Calculated properties

| Crystal | Case | Theory | Remark | Segregation energy from a substitutional site in bulk Si (negative if bound) [eV] |
|---|---|---|---|---|
| As substituting for Si at the Σ7 (321)[-111] symmetric tilt grain boundary in diamond-cubic Si | substituting for Si 1.0 Å from the boundary plane, charge +1, one solute atom per 1.66 nm² | r²SCAN | not checked against measurements; no finite-size charge correction | -0.16 |